Calculated properties

A two-dimensional crystal of ordered InTe0.5Se0.5 was studied in r2SCAN, where its frequency of the lowest Γ-point optical mode (negative values denote imaginary frequencies) equals 35.74 cm⁻¹.